GGA-PBEsol run on C49 hafnium digermanide, (100) face, d_slab = 9.5 Å finished: density of states within about 0.2 eV of the Fermi level = 0.502 states/eV per atom
SG4 run on Pt3SSe3Te2 [Cm, monoclinic] finished: density of states within about 0.2 eV of the Fermi level = 0.328 states/eV per atom
BEEF-vdW run on TiAl2 [P63/mmc], (10-10) surface, 8.8 Å film finished: density of states within about 0.2 eV of the Fermi level = 0.737 states/eV per atom
r²SCAN+D3(BJ)-ATM run on VMoN2 [P-6m2] finished: density of states within about 0.2 eV of the Fermi level = 0.467 states/eV per atom, mean Fermi velocity = 4.380 10⁵ m/s